{"formula": "Sr6AlFeO2", "sg": "Fm-3m", "case": "-1.5% uniaxial strain along [111]", "xc": "DFT-HSE06", "theoretical bandgap energy [eV]": 0.00}
{"formula": "BaAg2SiTe4", "sg": "I222, No. 23", "xc": "SCAN", "theoretical bandgap energy [eV]": 0.00}
{"formula": "YNi", "sg": "P21/m, No. 11", "xc": "DFT-HSE06", "remark": "doubtful: it relaxed to a cell whose proportions differ from the given one's by over 8%", "theoretical bandgap energy [eV]": 0.00}
{"formula": "LaBiAl2O6", "sg": "R3", "case": "+3% biaxial strain in the (0001) plane", "xc": "DFT (LDA)", "theoretical bandgap energy [eV]": 2.78}
{"formula": "Be3Hg2ZnS6", "sg": "P3m1, No. 156", "case": "-3.6% (0001) biaxial strain, out-of-plane dimension fixed", "xc": "sX-LDA", "theoretical bandgap energy [eV]": 0.62}
{"formula": "Zn2InN", "sg": "P63/mmc", "xc": "HSE12s", "theoretical bandgap energy [eV]": 0.00}
{"formula": "MgCu2-type LaCo2", "xc": "DFT-PBEsol", "theoretical bandgap energy [eV]": 0.00}
{"formula": "GaAlB2P4", "sg": "Pm, No. 6", "xc": "r2SCAN+SOC", "theoretical bandgap energy [eV]": 0.76}
{"formula": "In3GaAs3Sb", "sg": "R3m, No. 160", "xc": "HISS", "theoretical bandgap energy [eV]": 0.74}
{"formula": "Sn2Ge2S3Se", "sg": "Cm, No. 8", "xc": "DFT-r2SCAN", "remark": "doubtful: it relaxed to a cell whose proportions differ from the given one's by over 8%", "theoretical bandgap energy [eV]": 0.37}
{"formula": "Nb3VO10", "sg": "Pm, No. 6", "xc": "rVV10", "theoretical bandgap energy [eV]": 1.82}
{"formula": "CaMg2In2N4", "sg": "Cm", "xc": "evGW0@r2SCAN", "theoretical bandgap energy [eV]": 1.57}
{"formula": "NaSr2CsCl6", "sg": "R3, No. 146", "xc": "SCAN", "theoretical bandgap energy [eV]": 5.72}
{"formula": "Au3Zn", "sg": "P63/mmc, No. 194", "xc": "vdW-DF3-opt1", "theoretical bandgap energy [eV]": 0.00}
{"formula": "NiAs-type AlAs", "sg": "P63/mmc, No. 194", "case": "under uniaxial strain of +2% in the [0001] direction, other dimensions fixed", "xc": "DFT-r2SCAN", "theoretical bandgap energy [eV]": 0.00, "experiment": "unstrained AlAs (zinc blende, F-43m): band gap 2.15 eV (300 K, indirect)"}
{"formula": "Na2SrPbCl6", "sg": "R3, No. 146", "case": "under +1.12% shear between [11-20] and [1-100]", "xc": "DD-RSH-CAM+SOC", "theoretical bandgap energy [eV]": 6.35}
{"formula": "α-SrSiO3", "sg": "C2/c", "case": "+1.6% biaxial strain in the (100) plane", "xc": "DFT-HSE06", "theoretical bandgap energy [eV]": 6.30}
{"formula": "AlZr4InC2", "sg": "P-6m2, No. 187", "case": "cell parameters taken from MgZr4InC2", "xc": "HSEsol", "theoretical bandgap energy [eV]": 0.00}
{"formula": "SnCdSe2", "sg": "P63mc", "xc": "HISS+SOC", "theoretical bandgap energy [eV]": 1.26}
{"formula": "HfZr3CN3", "sg": "Pm-3m", "xc": "HSEsol", "theoretical bandgap energy [eV]": 0.00}
{"formula": "HfPdCuIn", "sg": "Imm2, No. 44", "xc": "DFT-r2SCAN", "theoretical bandgap energy [eV]": 0.00}
{"formula": "Ga3AlSb4", "sg": "Cm", "xc": "PBE0", "theoretical bandgap energy [eV]": 1.09}
{"formula": "ZrS2", "sg": "R-3m, No. 166", "xc": "GW (G0W0 from r2SCAN)", "theoretical bandgap energy [eV]": 1.76, "experiment": "ZrS2 (phase not stated): band gap 1.68 eV (indirect)"}
{"formula": "InPdF3", "sg": "Pm-3m, No. 221", "xc": "DFT-PBEsol", "theoretical bandgap energy [eV]": 0.00}